compound, space group, system, functional, remark, result
Ru₇Ge₂Si₅, P4/mmm, -, PBEsol, -, density of states within about 0.4 eV of the Fermi energy 0.179 states/eV per atom
hexagonal YH₃O₃(101̄0) surface, -, 10.8 Å thick film, HSE06, -, surface energy 0.2 J/m2
Zn₃PdY₃Ge₂(101̄0) surface, P6̄2m, 5.9 Å thick film, PET-OMat-S (machine-learned potential), -, surface energy 1.2 J/m2
cubic Cu₃N, -, "arsenic atom occupying a copper lattice site (AsCu), 1 in every 24 substituted", PBEsol, -, substitution energy 2.0 eV
IrRu(112̄0) surface, P6̄m2, 4.1 Å thick film, HSE12s, doubtful: it includes the strain energy of another functional's geometry, surface energy 3.3 J/m2
Al₂Cu₃Ni₃, R3m, "neutral vacancy on the aluminum sublattice (VAl) (8-fold site), supercell size: 32 atoms, reference: pure elements", r²SCAN+rVV10, -, E_f 2.4 eV
hcp Ag, -, "substitutional lithium (LiAg), 1 in every 36 substituted", HSE03, -, density of states within about 0.4 eV of the Fermi energy 0.247 states/eV per atom
BeLa3CrS7, P63, "neutral O interstitial, 24-atom cell, from the pure elements", PBEsol, not the ground state, E_f -1.3 eV
Sr3Mg4Y, P4/mmm, "neutral Sr-on-Y antisite, 32-atom cell", r2SCAN, -, density of states within about 0.4 eV of the Fermi energy 0.851 states/eV per atom
Sc3Pd2Zn3, P-62m, "(10-10) surface, 11.9 Å film", MACE-MPA-0 (machine-learned potential), -, surface energy 1.3 J/m2
NaP, -, "(001) film, about 10 Å thick", HSE06, -, ionization energy 2.9 eV
Ga₂Cu₃Y, P6₃/mmc, -, LDA, -, density of states within about 0.4 eV of the Fermi energy 0.437 states/eV per atom
BiMgCa, -, "(100) film, approximately 9 Å thick, indexed in the ordered unit cell, with Sr on the outermost Ca sites", PBEsol, -, density of states within about 0.2 eV of the Fermi energy 0.419 states/eV per atom
AlAg₂Ti, Fm3̄m, -, r2SCAN, -, unit-cell parameter a 6.406 Å; ρ 7.343 g/cc; average distance from each atom to its closest neighbor 2.774 Å; mean separation ⟨d⟩ between silver and its 8 closest neighbors 2.774 Å
Zn₃MgS₄, I4̄2m, "gold atom occupying a magnesium lattice site (AuMg), 1 in every 4 substituted", r2SCAN, -, unit-cell parameter a 5.427 Å; unit-cell edge length c 11.00 Å; average of the 4 shortest interatomic distances from the doping site 2.468 Å; change in cell volume per atom -0.113 %
Fr2AgF6, Fm-3m, "Cu substituting for Ag, 1 in 4", PBEsol, "doubtful: the run may have ended in a false, metastable or unconverged electronic or spin state", density of states within about 0.4 eV of the Fermi energy 0.330 states/eV per atom; DOS spin polarization near EF 19.36 %; M_tot per cell 1.063 Bohr magnetons; highest spin moment of any atom 0.764 Bohr magnetons
AuPtW, P4/nmm, -, TM, doubtful: it includes the strain energy of another functional's geometry, ΔHf -0.1 eV atom⁻¹
GeTe(110) surface, P4/m, 13.8 Å thick film, r2SCAN, -, surface energy 0.2 J/m2
AgMo₆(010) surface, Fmmm, 4.4 Å thick film, PET-OMat-S (machine-learned potential), -, surface energy 2.2 J/m2
BeAs2, P21/c, "neutral As interstitial, 48-atom cell", PBEsol, -, M_tot per cell 1 Bohr magnetons; highest spin moment of any atom 0.219 Bohr magnetons
L21 AlRu₂Nb, -, -, r²SCAN+rVV10, -, density of states within about 0.4 eV of the Fermi energy 0.075 states/eV per atom
MoSi₅C₆, P3m1, "neutral vacancy on the silicon sublattice (VSi) (site 1 of 5), supercell size: 48 atoms, reference: pure elements", PBEsol, -, E_f 7.1 eV
YGe₂TaO₈, I4̄m2, "sulfur atom occupying an oxygen lattice site (SO) (site 1 of 2), S doping level: 12.5%", LDA, -, calculated largest eigenvalue gap in the neighborhood of the Fermi level 2.264 eV; calculated energy gap between occupied and unoccupied states 2.264 eV
Ga₃NiLa₄, Pmm2, "yttrium atom occupying a lanthanum lattice site (YLa) (9-fold site), 1 in every 16 substituted", AM05, -, density of states within about 0.4 eV of the Fermi energy 1.010 states/eV per atom
RuRh2Al3, P4/mmm, "neutral Al vacancy (14-fold site), 24-atom cell", OFR2, -, density of states within about 0.4 eV of the Fermi energy 0.514 states/eV per atom
Sn₂V(0001) surface, P6₂22, 9.7 Å thick film, HSE12, -, density of states within about 0.2 eV of the Fermi energy 0.338 states/eV per atom; DOS spin polarization near EF -46.79 %; highest spin moment of any atom 2.755 Bohr magnetons
RhCoMo₆, Pm3̄, -, LDA, -, calculated E_gap 0.0 eV
PtBa₂, -, "(11-20) film, t ≈ 9 Å, outermost Pt atoms replaced with Pd", sX-LDA, -, calculated E_gap 0.0 eV
Cr₂CdSrO₈, I4̄m2, -, PET-MAD-S 1.6 (machine-learned potential), -, cell volume per atom 14 Å3/atom
PdPt₂La₃Mg₃(101̄0) surface, P6̄2m, 13.2 Å thick film, PBEsol, -, surface energy 1.1 J/m2
USSe, Pnma, -, r²SCAN+SOC, -, calculated E_gap 0.0 eV
Cu₄Pt₅Mo(101) surface, P4/mmm, 10.9 Å thick film, AM05, -, vacuum work function 4.9 eV